First-principles data

* rhombohedral CaScTeSe (R3m, #160), on the lattice of CaYTeSe: r2SCAN phonon-limited basal-plane resistivity at room temperature 54.12 μΩ cm, e-ph resistivity at room temperature (I ∥ c) 91.45 μΩ cm, total EPC strength λ 0.469, electronic mean free path ℓ at room temperature 3.507 nm
* trigonal BaSrCu2Si2 (P-3m1, #164), on the lattice of BaCaCu2Si2: r2SCAN phonon-limited basal-plane resistivity at room temperature 18.28 μΩ cm, e-ph resistivity at room temperature (I ∥ c) 157.5 μΩ cm, total EPC strength λ 0.426, electronic mean free path ℓ at room temperature 5.135 nm
* LaCoGa3 (I4mm), on the lattice of LaCoSi3: r2SCAN phonon-limited basal-plane resistivity at room temperature 39.95 μΩ cm, e-ph resistivity at room temperature (I ∥ c) 71.72 μΩ cm, total EPC strength λ 0.822, electronic mean free path ℓ at room temperature 3.035 nm
* tetragonal Nb6WZn (I4/mmm, #139): r2SCAN phonon-limited basal-plane resistivity at room temperature 43.70 μΩ cm, e-ph resistivity at room temperature (I ∥ c) 67.42 μΩ cm, total EPC strength λ 1.124, electronic mean free path ℓ at room temperature 1.952 nm
* HfZrAl (P63/mmc): r2SCAN phonon-limited basal-plane resistivity at room temperature 62.50 μΩ cm, e-ph resistivity at room temperature (I ∥ c) 34.02 μΩ cm, total EPC strength λ 0.664, electronic mean free path ℓ at room temperature 2.637 nm
* CuGeP2 (I-42d): r2SCAN phonon-limited basal-plane resistivity at room temperature 33.45 μΩ cm, e-ph resistivity at room temperature (I ∥ c) 27.70 μΩ cm, total EPC strength λ 0.569, electronic mean free path ℓ at room temperature 5.385 nm
* Ta3Ti3Ge2Si (P-62m), on the lattice of Zr3Ti3Ge2Si: PBEsol (remark: doubtful) phonon-limited basal-plane resistivity at room temperature 174.2 μΩ cm, e-ph resistivity at room temperature (I ∥ c) 220.6 μΩ cm, total EPC strength λ 0.512, electronic mean free path ℓ at room temperature 1.757 nm
* tetragonal Ti4RuPd (P4/mmm, #123): r2SCAN phonon-limited basal-plane resistivity at room temperature 18.29 μΩ cm, e-ph resistivity at room temperature (I ∥ c) 31.72 μΩ cm, total EPC strength λ 0.313, electronic mean free path ℓ at room temperature 6.830 nm
* Cu5Ge (R32): r2SCAN phonon-limited basal-plane resistivity at room temperature 9.454 μΩ cm, e-ph resistivity at room temperature (I ∥ c) 8.512 μΩ cm, total EPC strength λ 0.324, electronic mean free path ℓ at room temperature 12.79 nm
* tetragonal LaRu2Al2B (P4/mmm, #123): PBEsol phonon-limited basal-plane resistivity at room temperature 32.05 μΩ cm, e-ph resistivity at room temperature (I ∥ c) 18.67 μΩ cm, total EPC strength λ 0.209, electronic mean free path ℓ at room temperature 9.754 nm
* hexagonal MgCo6P4 (P-6m2, #187): PBEsol phonon-limited basal-plane resistivity at room temperature 54.39 μΩ cm, e-ph resistivity at room temperature (I ∥ c) 45.15 μΩ cm, total EPC strength λ 0.322, electronic mean free path ℓ at room temperature 3.726 nm
* fcc Ca (Fm-3m, #225), +3% uniaxial strain along [111]: PBEsol phonon-limited basal-plane resistivity at room temperature 10.01 μΩ cm, e-ph resistivity at room temperature (I ∥ c) 9.504 μΩ cm, total EPC strength λ 0.154, electronic mean free path ℓ at room temperature 15.44 nm; vs observed: unstrained Ca (FCC, Fm-3m): resistivity = 3.4 μΩ cm (298 K); unstrained Ca (Fm-3m): resistivity = 3.43 μΩ cm (293 K)
* tetragonal Cu5AgSi (P4/mmm, #123), on the lattice of Pd5AgSi: PBEsol phonon-limited basal-plane resistivity at room temperature 12.37 μΩ cm, e-ph resistivity at room temperature (I ∥ c) 12.80 μΩ cm, total EPC strength λ 0.515, electronic mean free path ℓ at room temperature 7.829 nm
* TaRh2Ga (P4/mmm), on the lattice of VRh2Ga: r2SCAN phonon-limited basal-plane resistivity at room temperature 8.517 μΩ cm, e-ph resistivity at room temperature (I ∥ c) 7.576 μΩ cm, total EPC strength λ 0.403, electronic mean free path ℓ at room temperature 14.79 nm
* rhombohedral YTiP2 (R-3m, #166): r2SCAN phonon-limited basal-plane resistivity at room temperature 33.35 μΩ cm, e-ph resistivity at room temperature (I ∥ c) 26.49 μΩ cm, total EPC strength λ 0.406, electronic mean free path ℓ at room temperature 4.764 nm
* tetragonal TaIrNiZn (I-4m2, #119): PBEsol (remark: doubtful) phonon-limited basal-plane resistivity at room temperature 38.61 μΩ cm, e-ph resistivity at room temperature (I ∥ c) 55.53 μΩ cm, total EPC strength λ 0.095, electronic mean free path ℓ at room temperature 23.59 nm